Computed values

CsMgSbBr6 [P312] (at 6 GPa) was studied in HISS, where its lowest zone-center optical phonon frequency (negative if imaginary) equals -43.77 cm^-1. Within PBEsol, LaNi2Al3 [P6/mmm] is found to have a N(E) within ~0.2 eV of E_F of 0.660 states/eV per atom. Within r²SCAN, Cd2Zn3Se3Te2 [R3m] (+1% biaxial strain in the (11-20) plane) is found to have an average volume per atom of 28 Å^3/atom. monoclinic Hf₂InN₂ [P2/m] was studied in LDA, where its N(E) within ~0.4 eV of E_F equals 0.283 states/eV per atom. trigonal Mg₆Cu₂Pd [P3̄m1] was studied in PBEsol, where its intrinsic resistivity at 300 K equals 6 uOhm cm. Within PBEsol, PtPbF6 [R-3] is found to have a static dielectric constant κ of 9. Within PBEsol, Ge3Si5 [R3m] is found to have an average volume per atom of 21 Å^3/atom. Within PBEsol+D3(BJ), orthorhombic Ba₂MgInZn₂Ga₄ [C222] is found to have a calculated electronic band gap of 0.0 eV.